Calculated properties

Ni3PtCu4 (space group P2/m, No. 10) / DFT-r2SCAN / density: 11.10 g/cm³ / mean distance to the nearest neighbour: 2.500 Å / lattice constant a: 5.134 Å / lattice constant b: 2.598 Å / lattice constant c: 7.014 Å / β of the conventional cell: 90.04 °
HfZr2Pt4Bi4 (space group C2, No. 5) / DFT-r2SCAN / density: 12.14 g/cm³ / mean distance to the nearest neighbour: 2.751 Å
NiCd6 (space group R-3m, No. 166) / DFT-r2SCAN / density: 9.007 g/cm³ / mean distance to the nearest neighbour: 2.798 Å / lattice constant a: 4.748 Å / lattice constant c: 20.77 Å / mean distance from the Cd site to its first shell of neighbours: 3.083 Å
ReW2MoSe8 (space group Imm2, No. 44) / r2SCAN+D3(BJ) / density: 8.659 g/cm³ / mean distance to the nearest neighbour: 2.516 Å / lattice constant a: 3.283 Å / lattice constant b: 26.12 Å / lattice constant c: 5.731 Å / mean distance from the Re site to its 6 nearest neighbours: 2.513 Å
MgLaFe2Sb2 (space group P-3m1, No. 164) / DFT-PBEsol / density: 7.178 g/cm³ / mean distance to the nearest neighbour: 2.728 Å / lattice constant a: 4.386 Å / mean distance from the Fe site to its 7 nearest neighbours: 2.656 Å
SrCr2NiF8 (space group Cmmm, No. 65) / DFT-PBEsol / density: 4.099 g/cm³ / mean distance to the nearest neighbour: 2.034 Å / lattice constant a: 6.786 Å / lattice constant b: 7.238 Å / lattice constant c: 6.637 Å / mean distance from the Cr site to its 6 nearest neighbours: 2.035 Å
CsRbP2O5 (space group P1, No. 1) / DFT-PBEsol / density: 3.222 g/cm³ / mean distance to the nearest neighbour: 1.852 Å / lattice constant a: 4.998 Å / lattice constant b: 5.913 Å / lattice constant c: 6.765 Å / mean distance from the P site to its 5 nearest neighbours: 1.963 Å
Ag2PtCu4Al3 (space group P3m1, No. 156) / DFT-r2SCAN / density: 7.856 g/cm³ / mean distance to the nearest neighbour: 2.461 Å / lattice constant a: 4.224 Å / lattice constant c: 10.20 Å / mean distance from the Ag site to its first shell of neighbours: 2.765 Å
Rb2CaMgSb2 (space group P2_1/m, No. 11) / DFT-HSE06 / density: 3.519 g/cm³ / mean distance to the nearest neighbour: 3.265 Å
La2ScTe (space group R-3m, No. 166) / DFT-r2SCAN / density: 5.458 g/cm³ / mean distance to the nearest neighbour: 3.278 Å / lattice constant a: 4.132 Å / lattice constant c: 27.80 Å / mean distance from the Sc site to its 6 nearest neighbours: 3.424 Å
Ba2IrC6 (space group Fm-3m, No. 225) / DFT-r2SCAN / density: 7.277 g/cm³ / mean distance to the nearest neighbour: 2.071 Å / lattice constant a: 7.894 Å / mean distance from the C site to its first shell of neighbours: 1.681 Å
Ti2Si (space group I4/mcm, No. 140) / DFT-r2SCAN / density: 4.444 g/cm³ / mean distance to the nearest neighbour: 2.573 Å / lattice constant a: 6.134 Å / lattice constant c: 4.919 Å / mean distance from the Si site to its 10 nearest neighbours: 2.595 Å
Zr6CSn (space group R-3, No. 148) / DFT-r2SCAN / density: 6.692 g/cm³ / mean distance to the nearest neighbour: 2.380 Å / lattice constant a: 8.692 Å / lattice constant c: 7.714 Å / mean distance from the Sn site to its 12 nearest neighbours: 3.210 Å
Pd9CoSn2 (space group P4/mmm) / DFT-r2SCAN / density: 11.19 g/cm³ / mean distance to the nearest neighbour: 2.768 Å / lattice constant a: 3.979 Å / lattice constant c: 11.76 Å / mean distance from the Co site to its 12 nearest neighbours: 2.754 Å
As5SbS4Te5 (space group P3m1) / r2SCAN+D3(BJ) / density: 5.613 g/cm³ / mean distance to the nearest neighbour: 2.725 Å / lattice constant a: 3.906 Å / lattice constant c: 28.28 Å / mean distance from the As site to its first shell of neighbours: 2.713 Å
Cu2O (space group Fm-3m) / DFT-r2SCAN / density: 7.199 g/cm³ / mean distance to the nearest neighbour: 2.205 Å / lattice constant a: 5.092 Å / mean distance from the Cu site to its 4 nearest neighbours: 2.205 Å; vs experimental value: Cu2O (cubic, Pn-3m): density = 6 g/cm³ (298 K)